{"compound": "WN(0001)/w-Al₀.₈₆Sc₀.₁₄N(0001)/WN(0001) junction in short circuit with N termination of both electrodes", "system": "8 cation planes thick, ordered alloy with zigzag chains of the rarer cation, NiAs-type WN strained to fit the film, abrupt single-domain model", "method": "LDA on r2SCAN+rVV10 geometries", "remark": "the same calculation in HSE06 missed its lab check; an electrode reconstructed", "electron SBH at the interface on the tail side of the polarization vector [eV]": 2.58, "electron barrier Φe at the interface with positive bound polarization charge [eV]": 2.86, "hole barrier Φh at the interface with negative bound polarization charge [eV]": 0.78, "p-type Schottky barrier with polarisation pointing towards the interface [eV]": 0.51}
{"compound": "Mo/o-Hf₀.₅Zr₀.₅O₂/Mo stack in short circuit ((001)-oriented Pca2_1 film, (110)-oriented metal)", "system": "8 cation planes thick, ordered alloy, bcc Mo strained to fit the film, abrupt single-domain model, polarization counted from cubic fluorite, with Ti in place of the metal of the electrode's first plane at its top interface, polarized toward the top interface", "method": "PBEsol with a finer k-mesh on r2SCAN+rVV10 geometries", "remark": "the same calculation in HSE06 missed its lab check; a band edge is near the Fermi level in r2SCAN+rVV10, so carriers may spill into the film; electrons in the film probably pin an interface's barrier", "electron SBH at the interface on the tail side of the polarization vector [eV]": 1.25, "electron barrier Φe at the interface with positive bound polarization charge [eV]": 0.26, "hole barrier Φh at the interface with negative bound polarization charge [eV]": 2.76, "p-type Schottky barrier with polarisation pointing towards the interface [eV]": 3.75}
{"compound": "hexagonal wurtzite Al₀.₆₇Sc₀.₃₃N(0001) slab between the Ti-terminated (111) surfaces of two TiN electrodes shorted together", "system": "8 cation planes thick, ordered alloy with zigzag chains of the rarer cation, rock-salt TiN strained to fit the film, abrupt single-domain model, with 1/3 N removed and 1/3 O added for each outermost cation at its top interface, polarized away from the top interface", "method": "RPBE on r2SCAN+rVV10 geometries", "remark": "the same calculation in HSE06 missed its lab check; the electrode is strained by up to 5.6%", "electron SBH at the interface on the tail side of the polarization vector [eV]": 0.34, "electron barrier Φe at the interface with positive bound polarization charge [eV]": 1.65, "hole barrier Φh at the interface with negative bound polarization charge [eV]": 2.75, "p-type Schottky barrier with polarisation pointing towards the interface [eV]": 1.44}
{"compound": "ferroelectric orthorhombic (Pca2_1) Hf₀.₅Zr₀.₅O₂(001) sandwiched between RuAl(110) electrodes under short-circuit conditions", "system": "8 cation planes thick, ordered alloy, CsCl-type RuAl strained to fit the film, abrupt single-domain model, polarization counted from cubic fluorite, with 1/2 O added and 1/2 H added for each outermost cation at its top interface, polarized away from the top interface", "method": "TASK on r2SCAN+rVV10 geometries", "remark": "the same calculation in HSE06 missed its lab check", "electron SBH at the interface on the tail side of the polarization vector [eV]": 1.98, "electron barrier Φe at the interface with positive bound polarization charge [eV]": 2.06, "hole barrier Φh at the interface with negative bound polarization charge [eV]": 3.36, "p-type Schottky barrier with polarisation pointing towards the interface [eV]": 3.29}
{"compound": "a shorted capacitor of tetragonal (P4mm) PbTiO3 (001) between Ru-ended RuAl(001) electrodes", "system": "16 cation planes thick, ending in TiO2 below and PbO above, CsCl-type RuAl strained to fit the film, abrupt single-domain model, polarized away from the top interface", "method": "HSE06 band edges on the r2SCAN+rVV10 line-up", "remark": "this method missed its lab check; the electrode is strained by up to 8.0%; carriers spilled into the film in r2SCAN+rVV10, so barriers and fields reflect a pinned band edge, not the interface", "electron SBH at the interface on the tail side of the polarization vector [eV]": 0.81, "electron barrier Φe at the interface with positive bound polarization charge [eV]": 0.24, "hole barrier Φh at the interface with negative bound polarization charge [eV]": 2.11, "p-type Schottky barrier with polarisation pointing towards the interface [eV]": 2.68}
{"compound": "T-phase (P4mm) PbZr₀.₅Ti₀.₅O₃ (001) layer between two grounded V (001) contacts", "system": "17 cation planes thick, ending in PbO, ordered alloy, bcc V strained to fit the film, single domain", "method": "PBEsol with a finer k-mesh on r2SCAN+rVV10 geometries", "remark": "the same calculation in HSE06 missed its lab check; the electrode is strained by up to 5.3%; an interface reacted", "electron SBH at the interface on the tail side of the polarization vector [eV]": 0.74, "electron barrier Φe at the interface with positive bound polarization charge [eV]": 0.43, "hole barrier Φh at the interface with negative bound polarization charge [eV]": 1.65, "p-type Schottky barrier with polarisation pointing towards the interface [eV]": 1.97}
{"compound": "Pd/o-Hf₀.₅Zr₀.₅O₂/Pd stack in short circuit ((001)-oriented Pca2_1 film, (111)-oriented metal)", "system": "8 cation planes thick, ordered alloy, fcc Pd strained to fit the film, abrupt single-domain model, polarization counted from cubic fluorite", "method": "r2SCAN+rVV10", "remark": "the same calculation in HSE06 missed its lab check; the electrode is strained by up to 5.4%", "electron SBH at the interface on the tail side of the polarization vector [eV]": 2.35, "electron barrier Φe at the interface with positive bound polarization charge [eV]": 3.01, "hole barrier Φh at the interface with negative bound polarization charge [eV]": 2.26, "p-type Schottky barrier with polarisation pointing towards the interface [eV]": 1.60}
{"compound": "MoN(0001)/w-Al₀.₈₆B₀.₁₄N(0001)/MoN(0001) junction in short circuit with N termination of both electrodes", "system": "8 cation planes thick, ordered alloy with zigzag chains of the rarer cation, NiAs-type MoN strained to fit the film, abrupt single-domain model", "method": "r2SCAN+rVV10", "remark": "the same calculation in HSE06 missed its lab check; the electrode is strained by up to 6.4%; an electrode reconstructed; sensitive to spin", "electron SBH at the interface on the tail side of the polarization vector [eV]": 4.42, "electron barrier Φe at the interface with positive bound polarization charge [eV]": 2.91, "hole barrier Φh at the interface with negative bound polarization charge [eV]": 0.55, "p-type Schottky barrier with polarisation pointing towards the interface [eV]": 2.07}
{"compound": "a shorted capacitor of polar (Pca21) Hf0.5Zr0.5O2 (001) between O-ended IrO2(100) electrodes", "system": "8 cation planes thick, ordered alloy, rutile IrO2 strained to fit the film, abrupt single-domain model, polarization counted from cubic fluorite, with 1/2 O removed for each outermost cation at its top interface, polarized away from the top interface", "method": "RPBE on r2SCAN+rVV10 geometries", "remark": "the same calculation in HSE06 missed its lab check", "electron SBH at the interface on the tail side of the polarization vector [eV]": 2.11, "electron barrier Φe at the interface with positive bound polarization charge [eV]": 1.20, "hole barrier Φh at the interface with negative bound polarization charge [eV]": 2.03, "p-type Schottky barrier with polarisation pointing towards the interface [eV]": 2.93}
{"compound": "a shorted capacitor of polar (Pca21) Hf0.5Zr0.5O2 (001) between Ti-ended TiN(111) electrodes", "system": "8 cation planes thick, ordered alloy, rock-salt TiN strained to fit the film, abrupt single-domain model, polarization counted from cubic fluorite, with 1/2 O added for each outermost cation at its top interface, polarized away from the top interface", "method": "r2SCAN+rVV10", "remark": "the same calculation in HSE06 missed its lab check; the film became distorted at an interface", "electron SBH at the interface on the tail side of the polarization vector [eV]": 0.75, "electron barrier Φe at the interface with positive bound polarization charge [eV]": 0.38}
{"compound": "ferroelectric Pca2_1 ZrO₂(001) film sandwiched between Ti-terminated TiN(111) electrodes under short-circuit conditions", "system": "8 cation planes thick, rock-salt TiN strained to fit the film, abrupt single-domain model, polarization counted from cubic fluorite, with 1/2 O removed for each outermost cation at its top interface, polarized toward the top interface", "method": "TASK on r2SCAN+rVV10 geometries", "remark": "the same calculation in HSE06 missed its lab check; a band edge is near the Fermi level in r2SCAN+rVV10, so carriers may spill into the film; electrons in the film probably pin an interface's barrier", "electron SBH at the interface on the tail side of the polarization vector [eV]": 1.02, "electron barrier Φe at the interface with positive bound polarization charge [eV]": 0.10, "hole barrier Φh at the interface with negative bound polarization charge [eV]": 4.12, "p-type Schottky barrier with polarisation pointing towards the interface [eV]": 5.03}
{"compound": "ferroelectric Pca2_1 Hf₀.₅Zr₀.₅O₂(001) film sandwiched between O-terminated RuO₂(100) electrodes under short-circuit conditions", "system": "8 cation planes thick, ordered alloy, rutile RuO2 strained to fit the film, abrupt single-domain model, polarization counted from cubic fluorite, with 1/2 O added and 1/2 H added for each outermost cation at its top interface, polarized toward the top interface", "method": "r2SCAN+rVV10", "remark": "the same calculation in HSE06 missed its lab check; sensitive to spin", "electron SBH at the interface on the tail side of the polarization vector [eV]": 3.73, "electron barrier Φe at the interface with positive bound polarization charge [eV]": 3.87, "hole barrier Φh at the interface with negative bound polarization charge [eV]": 0.93, "p-type Schottky barrier with polarisation pointing towards the interface [eV]": 0.78}